DFT results

As measured, unstrained SiC (3C, F-43m) has a hole mass of 0.45 m_e. With WC, we obtain for 3C-SiC (+2% strain along the [110] axis, no transverse cell relaxation) a hole mass (harmonic mean over directions) of 0.493 m_e.
Calculations on antifluorite Li2Se in #225 (uniaxial [001] strain of +1.6%) with DFT-r2SCAN yield a hole mass (harmonic mean over directions) of 0.622 m_e, an energy relative to the unstrained cell of 0.872 meV/atom and a uniaxial stress, positive in tension of 1.010 GPa.
With LAK, we obtain for B1 MgO a hole mass (harmonic mean over directions) of 0.915 m_e.
Calculations on MgZnSSe in #156 (at 3 gigapascals) with revPBE yield a hole mass (harmonic mean over directions) of 0.505 m_e.